nitrided SiO₂ layer on (001)-oriented Si, Si atom (bonded to 1 F at 1.66 Å, 1 N at 1.73 Å and 2 Si at 2.33 to 2.37 Å; bonded to the added F; 1.3 Å into the Si from the interface) at a regular Si-Si bond with added 2 F (charge 0; 1.3 Å into the Si from the interface) in a stack by r2SCAN ΔSCF on HSE06 geometries (remark: atoms' shifts narrowly missed their lab check; one small model of the interface; the frozen core made Si's shifts 12% too large in test molecules) -> ΔBE (Si 2p, same atom, with defect minus without) 1.08 eV
gas-phase reaction Zr(MeCp)(OH)3 → Zr(MeCp)(OH)2 + OH by r2SCAN-D4//PBE0-D3(BJ) (remark: not checked against measurements) -> bond strength as the dissociation enthalpy at T = 298 K 483.7 kJ mol⁻¹
gaseous NEt3, name: triethylamine by CCSD(T)//ωB97X-D3(BJ) -> ionisation energy (vertical) 8.05 eV, adiabatic ionisation potential (AIP) 7.41 eV
hafnon (hafnium silicate), complex of a vacancy on the oxygen sublattice and a substitutional nitrogen impurity at the oxygen site (VO–NO), charge +2, spin 1/2, about Cs symmetry, nucleus: N with 1 Si at 1.77 Å and 2 Hf at 2.20 to 2.26 Å, part of the defect and with the most spin by r2SCAN on HSE06 geometries (remark: in a test radical the isotropic part was over 25% off the all-electron value) -> ¹⁴N isotropic hyperfine coupling constant 51.5 MHz, b(¹⁴N) in A∥ = a + 2b 39.3 MHz